Calculated properties

Formula; Space group; Case; Functional; Cell parameter along the c axis [Å]; Crystallographic density Dx [g cm⁻³]; Mean nearest-neighbour (NN) spacing [Å]; Shortest bond length from O to its first coordination sphere [Å]; Distance from O to its farthest first-shell neighbor [Å]; Strain averaged over the two transverse directions [%]
AlCOY; R3̄m, rhombohedral; uniaxial [112̄0] strain of -1.6%; DFT-r2SCAN; 31.11; 4.515; 2.031; 1.819; 1.819; 0.359